La2TiNbO3N3 [Pm] / HSE06 hybrid DFT / magnetization M: 0.00 Bohr magnetons per atom
AgCuO2 [P21/c] / r2SCAN meta-GGA / magnetization M: 0.00 Bohr magnetons per atom
K₅Ni₂O₄F [P4/nmm] / r2SCAN+U / magnetization M: 0.00 Bohr magnetons per atom
CdZnAs2 [Pca21] / r2SCAN+rVV10 / magnetization M: 0.00 Bohr magnetons per atom
NaAuS [C2/m] / r2SCAN meta-GGA / magnetization M: 0.00 Bohr magnetons per atom
CrWMo₂S₈ [Cmcm] / HSE06+D3 / magnetization M: 0.00 Bohr magnetons per atom
RbTe2O6 [P63mc] / r2SCAN meta-GGA / magnetization M: 0.00 Bohr magnetons per atom
HfTaZnGa₄Si [Pmm2] / r2SCAN meta-GGA / magnetization M: 0.00 Bohr magnetons per atom
Ni₂(PO₄)F [C2/c] / r2SCAN+U / magnetization M: 0.00 Bohr magnetons per atom
ordered SiTe₀.₅S₀.₅ [P2₁] / r2SCAN+rVV10 / magnetization M: 0.00 Bohr magnetons per atom
YAlGe [P6₃/mmc] / r2SCAN meta-GGA / magnetization M: 0.00 Bohr magnetons per atom
palmierite-type barium phosphate / r2SCAN meta-GGA / magnetization M: 0.00 Bohr magnetons per atom
Sr₂YN₂ [Pmmn] / r2SCAN meta-GGA (remark: the magnetic order is undecided) / magnetization M: 0.06 Bohr magnetons per atom
IrSiTe [P21/c] / HSEsol / magnetization M: 0.00 Bohr magnetons per atom
TbFe₆Sn₄ [R3̄m] / r2SCAN meta-GGA (remark: 4f moments left out; the magnetic order is undecided) / magnetization M: 0.00 Bohr magnetons per atom
La₄BiHO₃Te [Pmm2] / HSE06 hybrid DFT / magnetization M: 0.00 Bohr magnetons per atom
Bi6RuO12 [P-1] / r2SCAN meta-GGA / magnetization M: 0.00 Bohr magnetons per atom
CdAu₂SnS₄ [C2/c] / HSEsol / magnetization M: 0.00 Bohr magnetons per atom
SnV₆O₈F₆ [C2/m] / r2SCAN meta-GGA (remark: the magnetic order is undecided) / magnetization M: 0.57 Bohr magnetons per atom
delafossite CuInO2 [R-3m] / r2SCAN meta-GGA / magnetization M: 0.00 Bohr magnetons per atom
CoAlSi [Pnma] / r2SCAN meta-GGA (remark: the magnetic order is undecided) / magnetization M: 0.16 Bohr magnetons per atom
Au₂Sb₂TeSe [P1̄] / r2SCAN+rVV10 / magnetization M: 0.00 Bohr magnetons per atom
YScGaSbO7 [Imma] / r2SCAN meta-GGA / magnetization M: 0.00 Bohr magnetons per atom
Cs₂Hg₂ZnTe₄ [Ibam] / r2SCAN+rVV10 / magnetization M: 0.00 Bohr magnetons per atom
YMnFe₄ [F4̄3m] / r2SCAN meta-GGA / magnetization M: 2.23 Bohr magnetons per atom
KTa₂Co₂BiSb₂ [P3m1] / r2SCAN meta-GGA / magnetization M: 0.00 Bohr magnetons per atom
InV₇O₁₈ [C2] / r2SCAN+U (remark: the magnetic order is undecided) / magnetization M: 0.08 Bohr magnetons per atom
FeNi₄Cu [C2/m] / r2SCAN meta-GGA / magnetization M: 0.92 Bohr magnetons per atom
HfTaMo₂C₄ [R3̄m] / r2SCAN meta-GGA / magnetization M: 0.00 Bohr magnetons per atom
Ga2BiSb2 [P3m1] / r2SCAN meta-GGA / magnetization M: 0.00 Bohr magnetons per atom
copper(I) sulfide [Pn3̄m] / HSE06 hybrid DFT / magnetization M: 0.00 Bohr magnetons per atom
BaLaFeO₄ [I4mm] / r2SCAN+U / magnetization M: 0.00 Bohr magnetons per atom